| compound | symmetry | case | functional | remark | result |
|---|---|---|---|---|---|
| monoclinic Bi$_3$GaP$_4$ | Pm | lattice fixed to that of In$_3$GaP$_4$ | r2SCAN | - | DOS within ~0.2 eV of E$_F$ 0.316 states/eV per atom |
| Ru4Zn2SnGe | P4/mmm | on the lattice of Ru4Zn2GaGe | HSE06 | - | DOS within ~0.2 eV of E$_F$ 0.657 states/eV per atom |
| orthorhombic ZrIr$_2$ | Cmmm | lattice fixed to that of TiIr$_2$ | PBEsol+SOC | - | DOS within ~0.2 eV of E$_F$ 0.543 states/eV per atom |
| cubic CrMn$_2$Si | Fm-3m | - | PBEsol+SOC | - | DOS within ~0.2 eV of E$_F$ 0.891 states/eV per atom |
| orthorhombic Ba$_2$PtAu | Amm2 | lattice fixed to that of Ca$_2$PtAu | PBEsol | - | DOS within ~0.2 eV of E$_F$ 0.477 states/eV per atom; mean Fermi velocity ⟨v$_F$⟩ 6.068 10⁵ m/s |
| LaY2Cd | Pmm2 | on the lattice of LaY2In | HSE06 | - | DOS within ~0.2 eV of E$_F$ 0.927 states/eV per atom; mean Fermi velocity ⟨v$_F$⟩ 2.570 10⁵ m/s |
| tetragonal MgSn$_8$ | I4/mmm | lattice fixed to that of MgIn$_8$ | PBEsol | doubtful | DOS within ~0.2 eV of E$_F$ 0.542 states/eV per atom |
| trigonal Ga$_3$N$_2$As | P3m1 | - | AM05 | - | DOS within ~0.2 eV of E$_F$ 0.124 states/eV per atom |